Calculated properties

| Crystal | Space group | System | Functional | Remark | Fault energy [mJ/m²] |
|---|---|---|---|---|---|
| Al1 Ir1 | Pm$\bar{3}$m | antiphase boundary on (110), 1/2[1$\bar{1}$1] shift plus lateral slip off the ideal position, plane biaxially compressed by 2% | LDA on r2SCAN geometries | the same calculation in r2SCAN missed its lab check | 455 |